Simulation summary

compound & symmetry & system & theory & unit-cell parameter a [angstrom] & c lattice constant [angstrom] & density ρ [g/cm³] & avg. NN distance r$_{NN}$ [angstrom] & shortest center-to-vertex distance in the Zn coordination polyhedron [angstrom] & longest Zn bond length in the first coordination shell [angstrom] \\
\hline
PbZnTe$_2$ & #166 & at 1 GPa & r2SCAN meta-GGA & 4.266 & 21.50 & 7.758 & 2.975 & 2.896 & 2.896 \\